crystal  system  method  remark  result
amorphous SiO2 with 4.1 OH per 100 Å² of surface  reaction O-H* + Hf(NMe2)4 → O-Hf(NMe2)3* + HNMe2 (Hf(NMe2)4 = tetrakis(dimethylamido)hafnium) at a full inhibitor layer of benzotriazole (bound by benzotriazole + OH* → C6H4N3* + H2O; 2.1 per nm²), A = 1.45 nm², P = 10 Pa  transition-state theory on r²SCAN+rVV10  not checked against measurements; one patch of a glass that a learned potential made; the slab has a lower form; with estimated vibrations  log10 of the first-order rate constant for desorption of the gaseous product in s⁻¹ at 250 °C 10.7; decadic logarithm of the reaction probability per incident molecule at 250 °C -5.9
β-Si3N4(0001) with 6.0 OH and 6.0 NH per nm², carrying the product of O-H* + MoO2(acac)2 → O-MoO2(acac)* + Hacac  reaction MoO2(acac)* + H2 → MoHO2* + Hacac, A = 1.50 nm², P = 10 Pa  transition-state theory on r²SCAN+rVV10  not checked against measurements; the slab has a lower form  log10 of the first-order rate constant for desorption of the gaseous product in s⁻¹ at 250 °C 10.4; decadic logarithm of the reaction probability per incident molecule at 250 °C -15.8
amorphous HfO2 with 6.7 OH per 100 Å² of surface  reaction C3H9OSi* + H2O → C3H10OSi + OH* at a full inhibitor layer of (dimethylamino)trimethylsilane (bound by SiMe3(NMe2) + H* → SiC3H9* + C2H7N; 2.5 per nm²), A = 1.19 nm², P = 10 Pa  transition-state theory on r²SCAN+rVV10  this method missed its lab check on layers' densities and losses; one patch of a glass that a learned potential made  log10 of the first-order rate constant for desorption of the gaseous product in s⁻¹ at 250 °C 11.8; decadic logarithm of the reaction probability per incident molecule at 250 °C -4.7
amorphous Al2O3 with 7.2 OH per nm²  reaction C5HF6O2* + H* → Hhfac at a full inhibitor layer of hexafluoroacetylacetone (enol) (bound by Hhfac + OH* → C5HO2F6* + H2O; 2.7 per nm²), 1.11 nm² cell  transition-state theory on r²SCAN+rVV10  this method missed its lab check on layers' densities and losses; one patch of a glass that a learned potential made; the slab has a lower form  log10 of the first-order rate constant for desorption of the gaseous product in s⁻¹ at 250 °C 9.9